Calculated properties

We ran HSE06 on SrLaPt2Zn2 in P-3m1, No. 164 and found that its E_f is -0.86 eV atom⁻¹. We ran LAK on Ti3MoN4 in P-6m2, No. 187 and found that its volume is 10.1 A^3/atom. When LiYAuGa in F-43m, No. 216 is calculated with HSE06, the calculated band gap is 0.00 eV. We ran SevenNet-l3i5 (machine-learned potential) on Ti2AgNiAl2 in P-6m2 and found that its volume is 15.3 A^3/atom. When InGaSe2 in P3m1 (at 1.5 GPa) is calculated with PBEsol+D3(BJ), the volume is 24.2 A^3/atom. When Ba2CaO3 in Immm is calculated with r2SCAN, the volume is 18.7 A^3/atom. When LaPtAsO6 in P312, No. 149 is calculated with OFR2, the E_f is -1.81 eV atom⁻¹. When YCo4Sn in Cmmm is calculated with r2SCAN, the magnetic moment per atom is 1.16 Bohr magnetons per atom. We ran r2SCAN on ScIrNiIn in F-43m, No. 216 and found that its calculated band gap is 0.00 eV. When HfPt2Ni in P4/mmm, No. 123 is calculated with r2SCAN, the basal-plane ρλ is 65.70 10⁻¹⁶ Ω m² and the ρ × λ parallel to the c axis is 57.98 10⁻¹⁶ Ω m². When Ba2AgMg in Amm2 is calculated with HSE06, the volume is 41.8 A^3/atom. We ran MS-B86bl on Ti4AlAsN2 in P-6m2, No. 187 and found that its near-Fermi-level density of states (DOS, window half-width ≈ 0.2 eV) is 0.444 states/eV per atom.